Relaxed structures from a DFT study of interstitial Li at the coherent twin boundary on (111) in InP (F-43m); a rotation twin

They can include metastable forms, forms that only their symmetry keeps from distorting, and reference structures, such as a clean host or a free molecule. Many lattices were held, and may come from another functional. Learned potentials proposed many of the starting structures, and made any amorphous part.

A periodic cell with the fault and a point defect at one site (120 In, 1 Li and 120 P atoms, charge +1), relaxed in r2SCAN:
241
Lattice="12.6145 -7.283 0 0 14.566 0 0 0 34.3467" pbc="T T T"
P 6.308 -3.632 2.562
P 10.504 -3.63 2.553
P 0.002 0.004 2.562
P 4.204 0.007 2.562
P 8.407 0.004 2.562
P 2.105 3.648 2.562
P 6.303 3.648 2.562
P 10.519 3.652 2.553
P 0 7.29 2.559
P 4.204 7.281 2.553
P 8.409 7.29 2.559
P 2.1 10.934 2.562
In 8.409 -4.85 3.41
In 12.608 -4.845 3.385
In 2.105 -1.205 3.416
In 6.304 -1.205 3.416
In 10.513 -1.205 3.41
In 4.204 2.431 3.416
In 8.415 2.438 3.385
In 2.1 6.076 3.41
In 6.309 6.076 3.41
In 10.51 6.077 3.41
In 0 9.716 3.41
In 4.204 9.71 3.384
P 8.401 -4.843 5.99
P 12.564 -4.82 5.969
P 2.115 -1.199 6.008
P 6.292 -1.198 6.009
P 10.503 -1.202 5.99
P 4.203 2.42 6.009
P 8.457 2.463 5.969
P 2.101 6.068 5.99
P 6.306 6.068 5.99
P 10.518 6.081 5.99
P 0.006 9.723 5.99
P 4.203 9.66 5.968
In 2.025 1.265 6.8
In 6.382 1.266 6.801
In 4.204 12.055 6.8
In 8.405 -2.418 6.855
In 12.607 -2.402 6.858
In 10.53 1.218 6.858
In 4.204 4.859 6.854
In 8.415 4.881 6.858
In 2.088 8.49 6.858
In 6.319 8.489 6.858
In 10.492 8.501 6.858
In 0.002 12.148 6.854
Li 4.205 0.001 8.502
P 10.519 -6.073 9.438
P 4.203 -2.393 9.426
P 8.432 -2.435 9.437
P 2.127 1.205 9.426
P 6.28 1.205 9.426
P 10.502 1.21 9.438
P 12.588 4.848 9.436
P 0.012 4.859 9.438
P 4.203 4.89 9.437
P 8.394 4.859 9.438
P 2.096 8.516 9.438
P 6.311 8.516 9.439
In 8.421 -4.857 10.312
In 12.608 -4.847 10.305
In 6.364 -1.242 10.35
In 10.524 -1.214 10.312
In 8.413 2.437 10.305
In 12.6 2.426 10.312
In 4.203 2.501 10.349
In 2.099 6.091 10.311
In 6.306 6.091 10.312
In 10.496 6.069 10.312
In 4.203 9.71 10.305
In 2.042 13.324 10.349
P 8.413 -4.851 12.879
P 2.097 -1.21 12.9
P 6.31 -1.21 12.9
P 10.515 -1.21 12.879
P 0.007 2.429 12.871
P 4.203 2.438 12.9
P 8.399 2.429 12.871
P 12.608 2.432 12.879
P 2.101 6.081 12.878
P 6.306 6.081 12.879
P 10.506 6.073 12.879
P 4.203 9.727 12.871
In 6.311 -3.645 13.75
In 10.516 -3.638 13.739
In 4.203 0.006 13.748
In 8.419 0.006 13.749
In 12.613 0.006 13.748
In 10.505 3.645 13.739
In 2.095 3.658 13.749
In 6.311 3.658 13.749
In 4.203 7.295 13.739
In 8.408 7.289 13.748
In 12.601 7.289 13.749
In 2.095 10.921 13.749
P 12.612 -7.278 16.315
P 6.307 -3.638 16.315
P 10.515 -3.638 16.308
P 4.204 0.005 16.314
P 8.411 0.005 16.315
P 2.101 3.648 16.315
P 6.308 3.648 16.315
P 10.508 3.645 16.308
P -0.001 7.288 16.315
P 4.204 7.292 16.308
P 8.409 7.288 16.315
P 2.101 10.928 16.315
In 10.51 -6.063 17.177
In 4.204 -2.424 17.175
In 8.413 -2.425 17.172
In 12.613 -2.422 17.177
In 2.101 1.22 17.175
In 6.308 1.22 17.175
In 10.513 1.22 17.177
In 4.204 4.864 17.172
In 8.41 4.861 17.177
In 12.61 4.859 17.172
In 2.102 8.5 17.177
In 6.307 8.5 17.177
P 10.513 -6.064 19.746
P 4.205 -2.423 19.744
P 8.411 -2.423 19.742
P 2.103 1.219 19.744
P 6.308 1.219 19.744
P 10.513 1.219 19.746
P 0 4.86 19.746
P 4.205 4.861 19.742
P 8.41 4.86 19.746
P 2.103 8.502 19.746
P 6.308 8.502 19.746
P -0.001 12.143 19.742
In 8.41 -4.85 20.604
In 2.102 -1.21 20.602
In 6.309 -1.21 20.602
In 10.512 -1.209 20.604
In 0.001 2.433 20.605
In 4.205 2.433 20.602
In 8.41 2.433 20.605
In 2.103 6.074 20.604
In 6.307 6.074 20.604
In 10.513 6.074 20.604
In 0 9.716 20.604
In 4.205 9.716 20.605
P 8.411 -4.85 23.175
P 2.103 -1.21 23.173
P 6.309 -1.21 23.173
P 10.513 -1.209 23.175
P 0.002 2.432 23.175
P 4.206 2.433 23.173
P 8.411 2.432 23.175
P 2.104 6.074 23.175
P 6.309 6.074 23.175
P 10.514 6.074 23.175
P 0.002 9.716 23.175
P 4.206 9.716 23.175
In 6.309 -3.637 24.037
In 10.514 -3.637 24.037
In 0.002 0.004 24.037
In 4.206 0.004 24.033
In 8.411 0.004 24.037
In 2.104 3.646 24.037
In 6.308 3.646 24.037
In 10.513 3.646 24.037
In 0.001 7.287 24.036
In 4.206 7.288 24.037
In 8.411 7.287 24.036
In 2.104 10.929 24.037
P 6.309 -3.638 26.617
P 10.514 -3.638 26.617
P 0.002 0.003 26.617
P 4.207 0.003 26.614
P 8.411 0.003 26.617
P 2.104 3.645 26.617
P 6.309 3.645 26.617
P 10.514 3.645 26.617
P 0.002 7.286 26.616
P 4.207 7.286 26.617
P 8.412 7.286 26.616
P 2.104 10.928 26.617
In 8.412 -4.852 27.469
In 2.105 -1.21 27.468
In 6.309 -1.21 27.468
In 10.514 -1.21 27.469
In 0.002 2.431 27.469
In 4.207 2.43 27.468
In 8.411 2.431 27.469
In 2.104 6.073 27.469
In 6.309 6.073 27.469
In 10.514 6.072 27.469
In 0.002 9.714 27.469
In 4.207 9.714 27.469
P 8.412 -4.851 30.045
P 2.105 -1.208 30.044
P 6.308 -1.208 30.044
P 10.514 -1.209 30.045
P 0.001 2.433 30.045
P 4.206 2.432 30.044
P 8.411 2.433 30.045
P 2.104 6.075 30.045
P 6.309 6.075 30.045
P 10.513 6.074 30.045
P 0.001 9.715 30.045
P 4.206 9.716 30.045
In 10.514 -6.065 30.897
In 4.206 -2.422 30.897
In 8.41 -2.422 30.893
In 2.104 1.219 30.897
In 6.308 1.219 30.897
In 10.513 1.218 30.897
In 0.002 4.86 30.897
In 4.206 4.86 30.893
In 8.41 4.86 30.897
In 2.103 8.503 30.897
In 6.309 8.503 30.897
In 0.002 12.144 30.893
P 10.514 -6.065 33.477
P 4.205 -2.422 33.476
P 8.409 -2.422 33.472
P 2.103 1.219 33.476
P 6.307 1.219 33.476
P 10.511 1.218 33.477
P 0.002 4.86 33.476
P 4.205 4.859 33.472
P 8.409 4.86 33.476
P 2.103 8.503 33.476
P 6.308 8.503 33.476
P 0.002 12.144 33.472
In 6.308 -3.634 34.326
In 10.511 -3.635 34.32
In 0.002 0.004 34.326
In 4.205 0.005 34.325
In 8.409 0.004 34.326
In 2.105 3.646 34.326
In 6.305 3.646 34.326
In 10.515 3.648 34.32
In 0.001 7.288 34.325
In 4.205 7.286 34.319
In 8.41 7.288 34.325
In 2.102 10.932 34.326

A periodic cell with the fault and a point defect at one site (120 In, 1 Li and 120 P atoms, charge +1), relaxed in r2SCAN:
241
Lattice="12.6145 -7.283 0 0 14.566 0 0 0 34.3467" pbc="T T T"
In 10.474 -3.636 0.003
In 0.018 0.012 0.001
In 8.393 0.013 0.002
In 12.597 0.04 0.003
In 10.561 3.643 0.003
In 4.207 7.264 0.002
In 8.432 7.328 0.003
In 2.09 10.895 0.002
In 6.326 10.896 0.003
Li 4.25 2.507 0.843
P 4.206 0.039 2.543
P 2.138 3.623 2.537
P 6.273 3.622 2.532
P 6.307 -3.637 2.571
P 10.519 -3.643 2.571
P 8.413 -0.002 2.569
P 10.507 3.64 2.571
P 0.004 7.28 2.572
P 4.205 7.286 2.57
P 8.407 7.279 2.571
P 12.613 7.281 2.568
P 2.105 10.93 2.571
In 8.411 -4.855 3.439
In 2.105 -1.204 3.424
In 6.306 -1.205 3.424
In 10.516 -1.215 3.436
In 0.012 2.424 3.422
In 8.399 2.424 3.421
In 2.111 6.063 3.423
In 6.3 6.061 3.422
In 10.511 6.068 3.436
In 0.001 9.711 3.439
In 4.206 9.714 3.437
In 4.203 2.424 3.61
P 8.41 -4.856 6.004
P 2.107 -1.215 5.994
P 6.303 -1.216 5.995
P 10.512 -1.214 6.004
P 0.002 2.432 5.993
P 8.409 2.432 5.992
P 2.099 6.065 5.994
P 6.312 6.064 5.992
P 10.513 6.069 6.003
P 0.001 9.711 6.004
P 4.205 9.71 6.004
P 4.206 2.428 6.116
In 10.514 -6.069 6.867
In 4.205 -2.429 6.875
In 8.409 -2.428 6.868
In 2.071 1.195 6.896
In 6.341 1.195 6.896
In 10.511 1.215 6.866
In 0 4.855 6.875
In 4.206 4.893 6.896
In 8.411 4.855 6.875
In 2.102 8.495 6.867
In 6.308 8.494 6.866
In 0.002 12.138 6.868
P 10.513 -6.069 9.443
P 4.205 -2.428 9.449
P 8.409 -2.428 9.444
P 10.512 1.214 9.442
P 0.001 4.854 9.449
P 8.409 4.854 9.449
P 2.102 8.495 9.443
P 6.308 8.495 9.443
P 0.001 12.138 9.443
P 2.097 1.21 9.464
P 6.313 1.21 9.464
P 4.205 4.861 9.464
In 8.41 -4.856 10.303
In 12.608 -4.855 10.315
In 6.309 -1.221 10.315
In 10.511 -1.214 10.304
In 4.205 2.427 10.307
In 8.416 2.428 10.315
In 2.097 6.072 10.315
In 6.312 6.072 10.315
In 10.513 6.069 10.304
In 0 9.71 10.303
In 4.205 9.708 10.304
In 2.101 13.345 10.315
P 8.409 -4.856 12.874
P 12.612 -4.856 12.883
P 6.307 -1.217 12.883
P 10.511 -1.214 12.875
P 4.204 2.427 12.877
P 8.411 2.427 12.883
P 2.1 6.069 12.883
P 6.308 6.069 12.883
P 10.512 6.069 12.875
P -0.001 9.71 12.874
P 4.205 9.709 12.875
P 2.102 13.349 12.883
In 10.509 -3.641 13.737
In 4.204 -0.001 13.737
In 8.41 -0.002 13.737
In 12.611 0.001 13.737
In 2.102 3.64 13.737
In 6.306 3.64 13.737
In 10.514 3.642 13.737
In 4.204 7.283 13.737
In 8.412 7.283 13.737
In 12.613 7.281 13.738
In 2.102 10.92 13.736
In 6.307 10.92 13.737
P 6.307 -3.642 16.309
P 10.51 -3.641 16.309
P -0.001 0 16.31
P 4.204 0 16.309
P 8.409 0 16.31
P 2.102 3.642 16.309
P 6.307 3.642 16.309
P 10.512 3.642 16.309
P -0.001 7.284 16.309
P 4.204 7.284 16.31
P 8.41 7.284 16.309
P 2.101 10.924 16.309
In 10.511 -6.069 17.167
In 4.204 -2.428 17.163
In 8.408 -2.427 17.167
In 12.613 -2.427 17.164
In 2.102 1.214 17.165
In 6.307 1.214 17.165
In 10.511 1.214 17.167
In 4.204 4.856 17.165
In 8.409 4.856 17.164
In 2.102 8.497 17.167
In 6.307 8.497 17.167
In 0 12.138 17.167
P 10.511 -6.069 19.741
P 4.204 -2.428 19.738
P 8.409 -2.428 19.741
P 2.102 1.214 19.74
P 6.307 1.214 19.74
P 10.512 1.214 19.741
P -0.001 4.856 19.738
P 4.204 4.855 19.74
P 8.409 4.856 19.738
P 2.102 8.497 19.741
P 6.307 8.497 19.741
P -0.001 12.138 19.741
In 8.409 -4.855 20.596
In 2.103 -1.214 20.593
In 6.306 -1.214 20.592
In 10.512 -1.214 20.595
In -0.001 2.429 20.593
In 4.204 2.428 20.593
In 8.409 2.428 20.593
In 2.101 6.069 20.592
In 6.307 6.069 20.593
In 10.511 6.069 20.595
In -0.001 9.711 20.596
In 4.204 9.711 20.595
P 6.305 -1.216 23.169
P 10.512 -1.215 23.172
P -0.001 2.428 23.169
P 4.204 2.426 23.17
P 8.409 2.428 23.169
P 2.101 6.067 23.169
P 6.307 6.067 23.169
P 10.511 6.068 23.172
P -0.001 9.709 23.173
P 4.204 9.71 23.172
P 8.409 9.709 23.173
P 2.103 13.35 23.169
In 6.306 -3.642 24.029
In 10.512 -3.643 24.028
In 0.001 0 24.021
In 4.204 -0.001 24.026
In 8.407 -0.001 24.022
In 2.102 3.64 24.026
In 6.306 3.64 24.026
In 10.511 3.639 24.028
In 0.001 7.281 24.029
In 4.204 7.28 24.022
In 8.408 7.282 24.029
In 2.101 10.924 24.029
P 6.307 -3.639 26.616
P 10.513 -3.644 26.615
P 0.003 0.001 26.606
P 4.204 -0.001 26.613
P 8.407 0 26.607
P 2.102 3.641 26.613
P 6.307 3.64 26.613
P 10.51 3.639 26.616
P 0.003 7.28 26.616
P 4.204 7.28 26.608
P 8.406 7.281 26.616
P 2.101 10.926 26.616
In 2.101 -1.211 27.462
In 6.308 -1.21 27.464
In 10.508 -1.213 27.452
In 0.003 2.424 27.461
In 4.204 2.427 27.457
In 8.406 2.424 27.462
In 2.107 6.067 27.464
In 6.302 6.067 27.463
In 10.516 6.071 27.45
In 0 9.709 27.461
In 4.204 9.707 27.454
In 8.409 9.709 27.461
P 8.409 -4.855 30.043
P 2.102 -1.205 30.046
P 6.309 -1.204 30.048
P 10.499 -1.206 30.031
P 0.006 2.423 30.045
P 4.205 2.427 30.04
P 8.404 2.423 30.046
P 2.112 6.066 30.048
P 6.299 6.067 30.047
P 10.529 6.079 30.029
P 0.001 9.71 30.043
P 4.205 9.698 30.034
In 12.605 -2.421 30.849
In 8.424 4.864 30.843
In 10.512 -6.064 30.893
In 8.407 -2.43 30.895
In 2.111 1.22 30.907
In 6.298 1.221 30.91
In 10.513 1.218 30.894
In 4.206 4.842 30.911
In 2.101 8.496 30.895
In 6.311 8.496 30.895
In 0.005 12.136 30.894
In 4.206 12.13 30.854
P 12.522 -2.367 33.433
P 8.523 4.923 33.427
P 4.208 12.048 33.439
P 10.536 -6.052 33.473
P 8.389 -2.413 33.474
P 2.138 1.242 33.504
P 6.273 1.248 33.508
P 10.492 1.228 33.474
P 4.211 4.81 33.51
P 2.106 8.477 33.475
P 6.306 8.477 33.475
P 0.027 12.153 33.474
In 4.204 -0.149 34.288
In 1.95 3.728 34.277
In 6.483 3.742 34.269

A periodic cell with the fault and a point defect at one site (120 In, 1 Li and 120 P atoms, charge +1), relaxed in r2SCAN:
241
Lattice="12.6145 -7.283 0 0 14.566 0 0 0 34.3467" pbc="T T T"
P 10.418 -3.588 2.522
P 6.4 3.695 2.521
P 2.101 10.816 2.522
P 6.285 -3.629 2.56
P 0.037 0.022 2.594
P 4.166 0.022 2.593
P 8.387 0.012 2.56
P 2.102 3.597 2.593
P 10.532 3.654 2.56
P -0.001 7.258 2.56
P 4.203 7.258 2.56
P 8.43 7.295 2.56
In 12.467 -4.771 3.364
In 6.289 -1.204 3.435
In 10.491 -1.179 3.435
In 8.45 2.427 3.435
In 12.593 2.392 3.435
In 4.351 2.512 3.363
In 2.101 6.049 3.435
In 6.327 6.104 3.435
In 10.528 6.079 3.435
In 4.224 9.675 3.435
In 8.368 9.71 3.435
In 2.102 13.182 3.363
Li 2.103 1.214 4.324
P 8.414 -4.857 6.003
P 2.102 -1.169 5.971
P 6.307 -1.215 6.002
P 10.515 -1.218 6.003
P 0.039 2.404 5.971
P 4.165 2.404 5.971
P 8.404 2.427 6.003
P 2.102 6.069 6.002
P 6.304 6.065 6.003
P 10.511 6.068 6.002
P 0.001 9.715 6.003
P 4.202 9.715 6.003
In 10.524 -6.07 6.859
In 4.199 -2.418 6.859
In 8.41 -2.429 6.872
In 6.295 1.213 6.859
In 10.512 1.213 6.875
In 0.006 4.845 6.859
In 4.198 4.845 6.859
In 8.409 4.855 6.872
In 2.102 8.497 6.872
In 6.307 8.496 6.875
In 0.005 12.148 6.859
In 2.102 1.213 7.068
P 10.514 -6.067 9.437
P 4.203 -2.428 9.437
P 8.408 -2.427 9.446
P 6.307 1.216 9.437
P 10.513 1.214 9.448
P -0.001 4.854 9.437
P 4.207 4.854 9.437
P 8.413 4.857 9.446
P 2.103 8.495 9.446
P 6.308 8.497 9.448
P 0.003 12.139 9.437
P 2.103 1.214 9.577
In 8.409 -4.854 10.306
In 12.58 -4.835 10.342
In 6.305 -1.212 10.304
In 10.511 -1.214 10.306
In 4.241 2.448 10.342
In 8.411 2.429 10.306
In 2.103 6.066 10.304
In 6.309 6.069 10.306
In 10.516 6.071 10.304
In 0.001 9.71 10.306
In 4.204 9.709 10.306
In 2.103 13.311 10.342
P 8.413 -4.854 12.875
P 12.611 -4.851 12.902
P 6.31 -1.213 12.873
P 10.515 -1.213 12.875
P 4.213 2.432 12.902
P 8.412 2.429 12.875
P 2.105 6.071 12.873
P 6.309 6.07 12.875
P 10.514 6.07 12.873
P 0.003 9.712 12.875
P 4.207 9.713 12.875
P 2.105 13.347 12.902
In 6.31 -3.641 13.736
In 4.213 -0.002 13.746
In 8.413 0.001 13.736
In 2.105 3.649 13.746
In 10.515 3.642 13.736
In 0.002 7.284 13.736
In 4.208 7.284 13.736
In 8.412 7.284 13.736
In 12.611 7.281 13.746
In 10.506 -3.635 13.75
In 6.318 3.648 13.75
In 2.105 10.916 13.75
P 6.31 -3.64 16.307
P 10.512 -3.639 16.318
P 0.001 0.001 16.315
P 4.208 0.001 16.315
P 8.412 0.001 16.307
P 2.105 3.644 16.315
P 6.312 3.645 16.318
P 10.514 3.643 16.307
P 0.003 7.284 16.307
P 4.207 7.284 16.307
P 8.412 7.284 16.307
P 2.105 10.923 16.318
In 10.512 -6.068 17.171
In 4.208 -2.428 17.171
In 8.409 -2.425 17.172
In 2.105 1.215 17.171
In 6.311 1.215 17.171
In 10.514 1.215 17.167
In 0.001 4.858 17.171
In 4.208 4.859 17.171
In 8.415 4.859 17.172
In 2.105 8.495 17.172
In 6.309 8.498 17.167
In 0.001 12.138 17.171
P 10.513 -6.068 19.743
P 4.207 -2.427 19.743
P 8.41 -2.426 19.744
P 2.104 1.215 19.743
P 6.31 1.215 19.743
P 10.514 1.215 19.74
P 0.002 4.857 19.743
P 4.206 4.857 19.743
P 8.413 4.857 19.744
P 2.104 8.497 19.744
P 6.309 8.498 19.74
P 0.001 12.139 19.743
In 8.41 -4.854 20.598
In 2.104 -1.213 20.597
In 6.308 -1.212 20.6
In 10.513 -1.212 20.598
In 0.001 2.429 20.597
In 4.207 2.429 20.597
In 8.412 2.429 20.598
In 2.104 6.07 20.601
In 6.309 6.071 20.598
In 10.514 6.071 20.601
In 0.001 9.711 20.598
In 4.207 9.711 20.598
P 8.41 -4.853 23.172
P 2.103 -1.212 23.171
P 6.308 -1.212 23.174
P 10.512 -1.211 23.172
P 0 2.43 23.172
P 4.206 2.43 23.171
P 8.41 2.43 23.172
P 2.103 6.071 23.175
P 6.308 6.072 23.172
P 10.512 6.071 23.175
P 0 9.713 23.172
P 4.205 9.713 23.172
In 6.307 -3.64 24.031
In 10.512 -3.639 24.031
In 0.001 0.002 24.03
In 4.204 0.002 24.029
In 8.41 0.002 24.031
In 2.103 3.643 24.029
In 6.308 3.644 24.031
In 10.512 3.643 24.031
In 0 7.285 24.032
In 4.205 7.285 24.032
In 8.409 7.285 24.032
In 2.103 10.926 24.031
P 6.308 -3.642 26.615
P 10.511 -3.641 26.615
P 0.001 0.001 26.613
P 4.203 0.001 26.613
P 8.41 0.001 26.615
P 2.102 3.641 26.613
P 6.307 3.642 26.615
P 10.511 3.641 26.615
P -0.001 7.285 26.616
P 4.205 7.285 26.616
P 8.408 7.284 26.616
P 2.102 10.925 26.615
In 8.41 -4.855 27.466
In 2.102 -1.213 27.463
In 6.306 -1.212 27.459
In 10.513 -1.213 27.466
In 0 2.429 27.463
In 4.205 2.429 27.463
In 8.408 2.428 27.466
In 2.102 6.069 27.459
In 6.306 6.07 27.466
In 10.513 6.071 27.459
In -0.001 9.713 27.466
In 4.205 9.713 27.466
P 8.41 -4.856 30.046
P 12.613 -4.855 30.043
P 2.101 -1.213 30.043
P 6.303 -1.212 30.037
P 10.513 -1.214 30.046
P 4.203 2.428 30.043
P 8.405 2.427 30.046
P 12.612 2.431 30.046
P 2.1 6.067 30.037
P 6.303 6.069 30.046
P 10.513 6.071 30.037
P 4.203 9.714 30.046
In 10.514 -6.071 30.895
In 4.204 -2.423 30.895
In 8.404 -2.425 30.884
In 2.101 1.214 30.889
In 6.302 1.212 30.895
In 10.51 1.215 30.893
In 0.003 4.854 30.895
In 4.199 4.855 30.894
In 8.412 4.858 30.884
In 12.612 4.86 30.895
In 2.101 8.493 30.884
In 6.306 8.498 30.893
P 4.204 -2.419 33.479
P 8.394 -2.42 33.464
P 2.101 1.214 33.473
P 6.299 1.209 33.479
P 10.51 1.214 33.475
P 0.006 4.853 33.48
P 4.195 4.853 33.479
P 8.421 4.863 33.464
P 12.611 4.864 33.48
P 2.101 8.482 33.464
P 6.305 8.497 33.475
P 10.517 8.492 33.48
In 10.5 -3.635 34.283
In 0.008 0.006 34.342
In 4.193 0.006 34.342
In 8.408 0.004 34.327
In 12.61 -0.001 34.327
In 2.101 3.63 34.342
In 6.316 3.648 34.283
In 10.513 3.64 34.327
In 4.206 7.282 34.327
In 8.408 7.287 34.327
In 2.101 10.913 34.283
In 6.303 10.923 34.327

A periodic cell with the fault and a point defect at one site (120 In, 1 Li and 120 P atoms, charge +1), relaxed in r2SCAN:
241
Lattice="12.6145 -7.283 0 0 14.566 0 0 0 34.3467" pbc="T T T"
P 6.312 10.904 2.55
P 10.513 -3.64 2.559
P 4.206 0.003 2.593
P 8.432 0.01 2.55
P 10.512 3.644 2.559
P 2.086 3.659 2.55
P 6.325 3.659 2.55
P 0 7.285 2.558
P 4.205 7.286 2.559
P 8.41 7.285 2.558
P 12.593 7.293 2.55
P 2.098 10.904 2.55
In 8.42 -4.86 3.42
In 12.612 -4.851 3.419
In 6.368 -1.246 3.375
In 10.524 -1.217 3.42
In 8.414 2.432 3.418
In 12.605 2.423 3.42
In 4.206 2.499 3.376
In 2.102 6.084 3.42
In 6.309 6.084 3.42
In 10.502 6.066 3.42
In 4.206 9.709 3.418
In 2.043 13.32 3.375
Li 4.204 0.001 5.151
P 12.593 -4.84 5.993
P 2.124 -1.2 5.993
P 6.289 -1.2 5.993
P 10.505 -1.201 5.995
P 4.207 2.407 5.994
P 8.435 2.443 5.993
P 2.099 6.058 5.995
P 6.314 6.058 5.995
P 10.523 6.082 5.995
P 0.016 9.715 5.995
P 4.206 9.685 5.993
P 8.398 9.714 5.995
In 10.5 -6.06 6.874
In 8.421 -2.432 6.873
In 12.603 -2.417 6.874
In 10.528 1.223 6.874
In 2.043 1.251 6.92
In 6.37 1.251 6.919
In 4.207 4.869 6.873
In 8.425 4.866 6.874
In 12.606 4.851 6.873
In 2.104 8.483 6.874
In 6.31 8.483 6.874
In 4.207 12.069 6.919
P 10.512 -6.066 9.449
P 8.409 -2.426 9.444
P 10.517 1.217 9.448
P -0.001 4.856 9.448
P 4.207 4.853 9.444
P 8.415 4.857 9.448
P 2.105 8.494 9.448
P 6.308 8.494 9.449
P 0.006 12.141 9.445
P 2.1 1.218 9.476
P 6.316 1.218 9.476
P 4.208 12.133 9.476
In 12.604 -4.848 10.324
In 6.316 -1.216 10.322
In 10.514 -1.21 10.311
In 4.208 2.435 10.322
In 8.425 2.436 10.324
In 2.102 6.067 10.311
In 6.312 6.067 10.311
In 10.515 6.073 10.311
In 0.005 9.71 10.311
In 4.207 9.696 10.324
In 8.409 9.71 10.311
In 2.099 13.349 10.323
P 8.412 -4.854 12.878
P 2.104 -1.215 12.887
P 6.311 -1.215 12.886
P 10.514 -1.214 12.878
P 0 2.429 12.888
P 4.208 2.429 12.886
P 8.415 2.429 12.888
P 2.106 6.068 12.878
P 6.309 6.068 12.878
P 10.516 6.069 12.879
P 0.003 9.711 12.879
P 4.207 9.707 12.888
In 6.31 -3.644 13.745
In 10.511 -3.64 13.745
In 0 0 13.746
In 4.207 0 13.745
In 8.414 0 13.745
In 2.103 3.643 13.746
In 6.312 3.643 13.745
In 10.518 3.643 13.745
In 0.002 7.283 13.739
In 4.207 7.279 13.745
In 8.412 7.283 13.739
In 2.104 10.922 13.746
P 6.309 -3.643 16.314
P 10.512 -3.641 16.314
P 0.001 -0.001 16.314
P 4.206 -0.001 16.313
P 8.411 -0.001 16.314
P 2.104 3.641 16.314
P 6.309 3.641 16.314
P 10.515 3.641 16.314
P 0.001 7.282 16.309
P 4.206 7.281 16.314
P 8.411 7.282 16.31
P 2.103 10.923 16.314
In 10.512 -6.07 17.172
In 4.206 -2.429 17.172
In 8.41 -2.428 17.174
In 2.103 1.213 17.173
In 6.308 1.213 17.172
In 10.514 1.213 17.171
In 0.001 4.855 17.172
In 4.206 4.854 17.174
In 8.411 4.855 17.172
In 2.103 8.495 17.172
In 6.309 8.495 17.172
In 0.002 12.138 17.174
P 10.512 -6.07 19.743
P 4.205 -2.428 19.743
P 8.41 -2.428 19.745
P 2.103 1.213 19.744
P 6.308 1.213 19.743
P 10.513 1.213 19.743
P 0 4.855 19.743
P 4.206 4.854 19.745
P 8.411 4.855 19.743
P 2.103 8.495 19.743
P 6.308 8.496 19.743
P 0.001 12.138 19.745
In 8.41 -4.856 20.6
In 2.103 -1.214 20.6
In 6.307 -1.214 20.6
In 10.512 -1.214 20.6
In 0 2.427 20.599
In 4.205 2.426 20.6
In 8.411 2.427 20.599
In 2.103 6.068 20.6
In 6.308 6.068 20.6
In 10.513 6.069 20.6
In 0.001 9.71 20.6
In 4.205 9.71 20.599
P 8.41 -4.855 23.173
P 2.103 -1.214 23.173
P 6.307 -1.214 23.173
P 10.512 -1.214 23.173
P 0 2.427 23.173
P 4.205 2.427 23.173
P 8.409 2.427 23.172
P 2.103 6.068 23.173
P 6.307 6.069 23.173
P 10.512 6.069 23.174
P 0 9.71 23.173
P 4.205 9.71 23.172
In 6.307 -3.642 24.031
In 10.512 -3.642 24.032
In 0 0 24.032
In 4.205 0 24.033
In 8.409 0 24.032
In 2.102 3.641 24.032
In 6.307 3.641 24.032
In 10.511 3.641 24.032
In 0 7.282 24.031
In 4.205 7.283 24.032
In 8.409 7.283 24.031
In 2.102 10.924 24.031
P 6.306 -3.64 26.615
P 10.512 -3.641 26.615
P 0 0.001 26.615
P 4.204 0.001 26.616
P 8.408 0.001 26.615
P 2.102 3.642 26.615
P 6.306 3.642 26.615
P 10.51 3.642 26.615
P -0.001 7.284 26.613
P 4.204 7.285 26.615
P 8.409 7.284 26.613
P 2.102 10.926 26.615
In 8.409 -4.854 27.462
In 2.102 -1.213 27.466
In 6.306 -1.213 27.465
In 10.511 -1.213 27.462
In 0 2.428 27.466
In 4.204 2.428 27.465
In 8.407 2.428 27.466
In 2.101 6.07 27.462
In 6.306 6.071 27.462
In 10.511 6.07 27.463
In -0.001 9.712 27.462
In 4.204 9.713 27.467
P 8.408 -4.853 30.04
P 2.101 -1.212 30.045
P 6.306 -1.212 30.045
P 10.51 -1.212 30.04
P 0.001 2.428 30.046
P 4.203 2.43 30.045
P 8.406 2.428 30.046
P 2.101 6.071 30.04
P 6.306 6.071 30.04
P 10.511 6.071 30.04
P -0.001 9.712 30.04
P 4.203 9.715 30.046
In 10.51 -6.067 30.889
In 4.203 -2.423 30.896
In 8.41 -2.426 30.89
In 12.613 -2.425 30.89
In 2.104 1.215 30.896
In 6.303 1.214 30.896
In 10.512 1.216 30.889
In 4.204 4.859 30.89
In 8.409 4.858 30.89
In 12.612 4.856 30.89
In 2.101 8.498 30.89
In 6.306 8.498 30.889
P 10.508 -6.065 33.47
P 4.203 -2.425 33.483
P 8.41 -2.427 33.471
P 12.61 -2.424 33.47
P 2.101 1.217 33.483
P 6.306 1.217 33.483
P 10.515 1.218 33.47
P 4.204 4.86 33.471
P 8.412 4.86 33.47
P 12.611 4.856 33.471
P 2.101 8.495 33.47
P 6.306 8.495 33.47
In 6.311 -3.645 34.314
In 10.512 -3.64 34.325
In 4.204 0.003 34.319
In 8.416 0.001 34.314
In 10.51 3.643 34.325
In 2.099 3.652 34.315
In 6.309 3.652 34.315
In -0.001 7.285 34.325
In 4.204 7.287 34.325
In 8.409 7.285 34.324
In 12.606 7.284 34.315
In 2.097 10.921 34.315
